According to LDA, the (10-10) surface of NiAs-type CrSb (space group P63/mmc) (10.3 Å film) (remark: doubtful: it includes the strain energy of another functional's geometry) has a surface energy σ of 1.3 J m-2.
At the PBEsol+U level, the (001) surface of TiSiO4 (space group P2/c) (4.5 Å film) (remark: doubtful: it includes the strain energy of another functional's geometry) shows a surface energy σ of 1.3 J m-2.
Experiment gives CdO (Fm-3m) a mean surface energy of 0.5 J/m² (rough surface enthalpy from heat of dissolution of powder, heat of solution calorimetry). At the PBE level, the (10-10) surface of wurtzite CdO (space group P63mc) (6.2 Å film) (remark: doubtful: it includes the strain energy of another functional's geometry) shows a surface energy σ of 0.9 J m-2.
According to PET-MAD-S 1.6 (machine-learned potential), the (001) surface plane of FeSi-type OsSi (space group P213, no. 198) (thickness t = 9.6 Å) has a surface energy σ of 3.1 J m-2.
According to SevenNet-l3i5 (machine-learned potential), the (11-20) surface plane of rhombohedral MgRuN2 (space group R3m, no. 160) (thickness t = 8.2 Å) has a surface energy σ of 0.6 J m-2.
At the PBE level, the (110) surface plane of tetragonal NaC (space group I41/acd, no. 142) (thickness t = 4.7 Å) (remark: doubtful: it includes the strain energy of another functional's geometry) shows a surface energy σ of 0.4 J m-2.
At the PET-OMAD-S (machine-learned potential) level, the (110) surface plane of orthorhombic Cd3Se2Te (space group Cmc21, no. 36) (thickness t = 13.0 Å) shows a surface energy σ of 0.3 J m-2.
At the PET-OMat-S (machine-learned potential) level, the (001) surface of C49 HfSi2 (space group Cmcm) (9.1 Å film) shows a surface energy σ of 1.5 J m-2.